DFT results

F interstitial in a stack of monoclinic HfO₂(010) between two TiN(001) electrodes with 7.5 more O per nm², within the electrode, d = 2.4 Å from interface 1, 9.4×10¹³ cm^-2 by LAK (remark: one site in one model; the defect moves or rebonds away from this site) -> fluorine Bader charge -0.88 e